Calculated properties

## F-terminated β-Ga₂O₃(010) (11.6 F/nm²), ligand transfer F* + SiHCl(CH3)2 → Cl* + SiHF(CH3)2, which hands Cl to a top Ga atom (originally bonded to 3 F and 2 O), 1.37 nm² cell
ωB97M-V//r2SCAN+rVV10 results
remark: not checked against measurements; the ligand ends on another atom; the surface is metastable, as it has a lower form
reaction energy from the strongest-bound state located to the separated products: 1.18 eV

## surface-fluorinated α-Al₂O₃(0001), 10.2 F nm⁻², reaction Al* + 3 F* + CH3CN(g) → Al vacancy + AlF3(CH3CN)(g) at a top Al atom (originally bonded to 3 F and 3 O), in a rebuilt form of the surface, 1.37 nm² cell
rev-vdW-DF2//r2SCAN+rVV10 results
remark: not checked against measurements; the surface has many rebuilt forms, and lower ones may exist
total reaction energy per atom removed: 2.73 eV

## interstitial O near the interface of HfO2 on Ge(001), 7.2 Å into the Ge from interface 2, the lower (001) face of Ge against HfO2, bonded to 2 Ge at charge 0
r2SCAN results
remark: one site in one model; shallow levels aren't counted
stable charge q for E_V ≤ E_F ≤ E_C of Ge: 0.00 e

## InGaZnO₄ (amorphous, quench rate = 270 K/ps), O atom (bonded to 4 Zn; 3.09 Å from the defect) at an O vacancy with one H 4.0 Å away (charge +1; as H on metal; the missing O was bonded to 1 In and 2 Zn; the metals nearest to the vacant site are Zn at 1.8 Å, In at 2.2 Å, Zn at 2.3 Å, In at 2.8 Å and Ga at 3.1 Å)
r2SCAN results
remark: such values missed their lab check; a learned potential made the glass; includes a lasting rearrangement of the glass
oxygen-17 quadrupolar coupling C_Q: 4.04 MHz
EFG asymmetry parameter η: 0.46

## amorphous gallium-zinc oxide (1:2 Ga:Zn), Ga atom (bonded to 4 O at 1.84 to 1.92 Å), defect-free, quenched sample 7
r2SCAN with semicore states results
remark: such values missed their lab check; a learned potential made the glass
C_Q(⁷¹Ga): 15.2 MHz

## decomposition SiH₃SiH₂SiH₂* → SiH₂SiH₂* + SiH₃* on MoSi₂(110) (tetragonal, Mo/Si-terminated)
RPBE//rev-vdW-DF2 results
remark: not checked against measurements; a bond is so stretched that an adsorbate may be little more than its pieces
reaction energy relative to isolated adsorbed species, without coadsorbate interactions: 0.08 eV

## an O vacancy near the interface of amorphous ZrO2 on amorphous Al2O3, 4.1 Å into the amorphous Al2O3 from interface 1, at a site bonded to 3 Al, Fermi level at the VBM of amorphous ZrO2, against O2 molecules
HISS results
remark: one site in one model; includes a wider rearrangement of the stack; not converged with the cell's size; not checked against measurements
E_f (q = +1): 2.27 eV
E_f (q = 0): 7.28 eV

## Mo in Im3̄m, No. 229, Ti-P complex formed by replacing two Mo atoms with one Ti and one P, 108-site supercell, 2.73 Å apart, on lattice sites 2.73 Å apart, sharing no host neighbours
RPBE on rescaled r2SCAN geometries results
remark: the same calculation in r2SCAN missed its lab check on indium's pairs in Cu and Ag
binding energy E_b (positive values indicate an attractive interaction): -0.112 eV

## initially bare W(110), then modified (added H: 7.1 per nm²), recoil ejection of W from the surface, kick along the outward normal to the W atom, which has 10 W-W and 3 W-H bonds to the surface and lies 1.07 Å below the highest atom, 0.85 nm² cell at 0 K, one trajectory after a recoil of 11.34 eV
r2SCAN molecular dynamics results
outward normal displacement of W at t = 166.67 fs: 3.51 Å
outward normal displacement of W at t = 216.58 fs: 4.01 Å
outward normal displacement of W at t = 272.83 fs: 4.51 Å

## Zn-O cleavage step in wet etching of In, Ga, Zn or Sn oxide (e.g. IGZO or ITO) with aqueous HCl (cluster model Zn(OH)(H₂O)₂-OZn(OH)(H₂O)₂), 3 further explicit waters, etchant at 1 mol/L, its parts already together, a path on which the metal first binds the new group
ωB97M-V/SMD//B3LYP-D4 results
remark: this method missed its lab check; the metal has fewer neighbors than in many solids, so may react far more easily than its film; the metal may hold too few waters; ωB97M-V's barriers on metals are below measured ones; forms with a further bridge, which can be much lower, were left out
gas-phase electronic energy term in the Gibbs free energy barrier ΔG‡ at 25 °C: 17.1 kJ/mol
ΔΔG‡_solv (continuum model, 25 °C): 18.5 kJ/mol
vibrational zero-point term in the activation Gibbs energy at T = 25 °C: 2.8 kJ/mol
thermal enthalpy term in the activation free energy at 25 °C: -3.8 kJ/mol
entropic contribution (−TΔS‡) to the Gibbs free energy of activation at 25 °C: 7.7 kJ/mol

## wurtzite AlN in P6₃mc, No. 186, oxygen interstitial, net spin 1 μB at charge -1 and 0 μB at charge -2, in a metastable form at charge -1
HSE06 + one-dimensional multiphonon theory results
remark: one charge is never the lowest (negative U); such values missed their lab check badly, and real capture can be far faster
direct multiphonon-emission cross section for conduction-band electron capture at 300 K, q = -1: 1.8e-21 cm²
direct multiphonon-emission cross section for conduction-band electron capture at 150 K, q = -1: 9.8e-23 cm²
direct multiphonon-emission cross section for conduction-band electron capture at 450 K, q = -1: 1.4e-20 cm²
nonradiative electron capture coefficient at 300 K, direct multiphonon emission, for a center initially in charge state -1: 3.9e-14 cm³/s
activation energy of the electron capture cross-section near 300 K, charge state -1: 0.13 eV

## C₂H₂(ads) → 2 CH(ads) on NiAl(100) with Al termination
optB88-vdW//rev-vdW-DF2 results
remark: not checked against measurements
reaction energy relative to isolated adsorbed species, without coadsorbate interactions: -0.15 eV

## reactant complex of the gas-phase ligand exchange WH2Cp2 + BCl3 → WHCp2Cl + BHCl2, singlet
r2SCAN-D4//ωB97X-D3(BJ) results
remark: not checked against measurements
enthalpy at 298 K with respect to the infinitely separated reactants: -36.8 kJ/mol

## In-Ga-Zn oxide (amorphous, 4:2:3 metal atomic ratio), Ga atom (bonded to 4 O; 3.20 Å from the defect) at an O vacancy holding one H (charge -1; as H on metal; the missing O was bonded to 2 In and 1 Ga; nearest metals In at 1.8 Å, In at 1.8 Å, Ga at 2.1 Å, In at 3.1 Å and Ga at 3.2 Å)
r2SCAN results
remark: not checked against measurements; a learned potential made the glass; it may ionize in a larger cell; metals trap two of the electrons, and in HSE06 such forms are almost never as stable as charge +1; without the cell's charged background, about 0.2 eV higher per unit of positive charge; with the core hole its sign may differ
initial-state gallium 1s core-electron binding energy minus its mean value in the film without defects: -0.12 eV
change in the atom's initial-state Ga 1s binding energy on introducing the defect: 0.00 eV

## the aqueous cleavage of the Nb-N bond of NbO(OH)2-NHNbO(OH)2 (a cluster model of the oxidised surface of a nitride of Nb) by HF2⁻, 3 further explicit waters, etchant at 1 mol/L, a path on which the metal first binds the new group
ωB97M-V/SMD//B3LYP-D4 results
remark: this method missed its lab check; includes the metal's uptake of water; the metal may hold too few waters; forms with a further bridge, which can be much lower, were left out
ΔE_el(separated reactants → reactant complex): -171.1 kJ/mol
electronic energy of the Nb–F bond-forming first transition state with respect to the separated reactants: -155.7 kJ/mol
electronic energy change from separated reactants to the second intermediate, in which the metal has gained a ligand other than water and the bond is still intact: -231.2 kJ/mol
ΔE_el(separated reactants → product complex): -270.2 kJ/mol

## In-Ga-Zn oxide (amorphous, 3:1:1 metal atomic ratio), In atom (with a share of the trapped electrons; neighbours O at 2.08, 2.11 and 2.14 Å; nearest metal In at 2.76 Å; 1.56 Å from the defect) at an O vacancy with one H 3.6 Å away (charge -1; as H on metal; the missing O was bonded to 2 In and 1 Zn; the metals nearest to the vacant site are In at 1.6 Å, In at 2.1 Å, In at 2.2 Å, Zn at 2.6 Å and Zn at 3.1 Å)
LAK ΔSCF on r2SCAN geometries results
remark: not checked against measurements; a learned potential made the glass; it may ionize in a larger cell; metals trap two of the electrons, and in HSE06 such forms are almost never as stable as charge +1; without the cell's charged background, about 0.2 eV higher per unit of positive charge
In 3d core-level binding energy shift relative to the In average in the defect-free film: -0.66 eV

## amorphous In-Zn oxide (In:Zn = 1:2), O atom (bonded to 2 In and 2 Zn; 3.24 Å from the defect) at an O vacancy holding two H (charge 0; as two H on metals; the missing O was bonded to 2 In and 2 Zn; nearest metals Zn at 1.9 Å, In at 2.4 Å, Zn at 2.6 Å, In at 2.8 Å and Zn at 3.0 Å)
r2SCAN results
remark: not checked against measurements; a learned potential made the glass; with the core hole its sign may differ
initial-state oxygen 1s core-electron binding energy minus its mean value in the film without defects: -0.20 eV
change in the atom's initial-state O 1s binding energy on introducing the defect: 0.10 eV

## dissociation of adsorbed Me-amd into CH₃NC(CH₃)NCH₂* and H* on Al/Ru-terminated RuAl(110), Me-amd: N,N'-dimethylacetamidinate
rev-vdW-DF2 results
remark: not checked against measurements
reaction energy relative to isolated adsorbed species, without coadsorbate interactions: -0.46 eV

## ZrN in Fm3̄m, No. 225, under a constant hydrostatic tension of 2 GPa, in tension along [100], other stresses relaxed, stress and strain counted from the hydrostatic state
r2SCAN results
strain perpendicular to both the pulling direction and [010] at 1% axial extension: -0.2 %
strain perpendicular to both the pulling direction and [010] at 2.5% axial extension: -0.4 %
strain perpendicular to both the pulling direction and [010] at 5% axial extension: -0.8 %
strain perpendicular to both the pulling direction and [010] at 7.5% axial extension: -1.1 %

## a free-standing (111) film of 6 cation layers cut from polar orthorhombic (Pca21) ZrO2, polar axis c, with 1 × (OH⁻ added on the positive face and H⁺ added on the negative face), doped with 1 La for Zr and 1 interstitial H per 46 Å² cell, dopants in the outermost cation layer at the polarization's negative face
r2SCAN+rVV10 results
remark: not checked against measurements
solution energy with chemical potentials set by H₂O, hexagonal La₂O₃ and monoclinic ZrO₂: -1.772 eV per La

## wet-etch reaction in which aqueous HF₂⁻ breaks the Si-Si bond of silicon modeled as a Si(SiH₃)F₂-SiH₃ cluster, 6 further explicit waters, etchant at 1 mol/L, associative path
ωB97M-V/SMD//B3LYP-D4 results
remark: this method missed its lab check
ΔE_el(separated reactants → reactant complex): -38.0 kJ/mol
electronic energy of the Si–F bond-forming first transition state with respect to the separated reactants: -25.1 kJ/mol
relative electronic energy of the first intermediate (adduct, separated reactants = 0): -51.9 kJ/mol
ΔE(TS2) relative to separated reactants, Si-F bond formation with H transfer: -26.2 kJ/mol
ΔE_elec of INT2 (adduct) vs. separated reactants: -49.0 kJ/mol
E_rel(Int3) vs. separated reactants, bond broken, new group on the centre: -29.5 kJ/mol

## AlSb in F4̄3m, No. 216, in shear on (111) along [1-10], other stresses relaxed
r2SCAN results
relative volume change at 21% shear strain: -1.3 %
relative volume change at 24.5% shear strain: -2.0 %
relative volume change at 28% shear strain: -2.8 %
relative volume change at 31.5% shear strain: -3.8 %
relative volume change at 35% shear strain: -5.0 %

## m-ZrO₂, germanium–fluorine defect pair (Ge_Zr–Fᵢ), charge 0, spin 1/2, about C1 symmetry, nucleus: Ge with 4 O at 1.80 to 1.83 Å, part of the defect, 3.57 Å from the atom with the most spin
HSE06 results
remark: a lower, rearranged state exists; the isotropic part lacks core polarization
⁷³Ge A-tensor principal component with the smallest absolute value: 0.05 MHz
germanium-73 hyperfine tensor eigenvalue with the middle absolute value: 0.17 MHz
principal component of A(⁷³Ge) with the largest absolute value: 0.18 MHz

## CO₂ adsorbed on the fluorinated wurtzite ZnO(101̄0) surface with a surface F density of 11.9 nm⁻², coverage 0.75 per nm², intact
r2SCAN+rVV10 results
remark: the surface is metastable, as it has a lower form
Bader charge on the adsorbate (net, positive for electron loss): 0.00 e
ΔE_vac on adsorption: -0.12 eV

## InSb-I, silver atom occupying an indium lattice site
HSE06 results
remark: a further charge may be stable; a charge may not be stable; this method missed its lab check
lowest thermodynamically stable charge state: -2 e

## amorphous Ga-Zn oxide (Ga:Zn = 2:1), O atom (bonded to 3 Ga; 2.96 Å from the defect) at an O vacancy (charge 0; the missing O was bonded to 2 Ga and 1 Zn; nearest metals Ga at 1.7 Å, Zn at 1.7 Å, Ga at 2.4 Å, Ga at 3.2 Å and Ga at 3.5 Å)
HSE06 on r2SCAN geometries results
remark: such values missed their lab check; a learned potential made the glass
oxygen-17 quadrupolar coupling C_Q: 5.62 MHz

## SiC in P63mc, interstitial Li at the Si core of the Frank partial of vacancy type, 4H polytype, Burgers vector 1/4[0001], line along ⟨11-20⟩, fault plane (0001), lowest core structure found, one defect per 12.3 Å of line
HSE06 on r2SCAN geometries results
remark: the same calculation in r2SCAN missed its lab check in Si; the clean core has a lower form, which was corrected for
defect–dislocation binding energy at E_F = E_V + 0.59 eV, positive for attraction: 1.38 eV
defect–dislocation binding energy at E_F = E_V + 2.27 eV, positive for attraction: 1.42 eV

## gas-phase dissociative ionization e⁻ + ZnMe(NC4H8) → ZnMe⁺ + NC4H8 + 2 e⁻, ligand: pyrrolidino
CCSD(T)//ωB97X-D3(BJ) results
remark: not checked against measurements
thermodynamic energy threshold E_thr at 0 K: 10.42 eV

## (In, F) co-substituted perovskite CaTiO₃ (1 In on Ti sites and 1 F on O sites per 8 formula units), lowest arrangement found, stress-free, space group P1, pseudocubic axes a ≤ b ≤ c, single domain at 0 K and fixed strain
PBEsol results
remark: the same calculation in r2SCAN+rVV10 missed its lab check; functionals disagree on how polar it is; the cell is polar, so this may be a frozen ferroelectric's response; r2SCAN+rVV10 overestimates undoped CaTiO3's permittivity
lowest principal static dielectric constant: 68.3
second-largest principal static dielectric constant: 114
maximum static dielectric eigenvalue ε_max: 147

## clean (100)-oriented TiN surface, Cl atom (in Cl2Si; bonded to Si, and to Ti of the surface; one of 2 alike) of the adsorbed product of the step SiCl3* → SiCl2* + Cl* (earlier: Si2Cl6 dissociates at its bond to SiCl3; SiCl3 = trichlorosilyl), coverage 0.86 per nm²
r2SCAN+rVV10 results
remark: the program warned about the relaxation's electronic state; the product may have lower forms
d(Cl–Si): 2.14 Å
Cl–Ti bond length to the surface: 2.74 Å
vertical distance above the highest heavy atom of the adsorbate-free surface: 2.6 Å

## dissociation of adsorbed cyclo[C(CH₂)CHCHCHCH] into adsorbed cyclo[C(CH₂)CCHCHCH] and adsorbed H on the Si-terminated ZrSi₂(021) slab (axis convention c < a < b)
rev-vdW-DF2 results
remark: not checked against measurements
reaction energy relative to isolated adsorbed species, without coadsorbate interactions: -0.52 eV

## reaction Ru(acac)2(CO)2* + H* → Ru(acac)(CO)2* + Hacac* on Ru(0001), Hacac: acetylacetone (enol), acac: acetylacetonate
harmonic transition-state theory on RPBE//rev-vdW-DF2 results
remark: a lower path, on which other bonds change too, may exist; an H atom lies under the surface at this top, so a lower path may exist; only an estimate, as no saddle converged
common logarithm of the rate constant of the forward reaction in s⁻¹ per site, at 200 °C and unit coverages: 4.5
common logarithm of the rate constant of the forward reaction in s⁻¹ per site, at 300 °C and unit coverages: 6.3
common logarithm of the rate constant of the forward reaction in s⁻¹ per site, at 400 °C and unit coverages: 7.5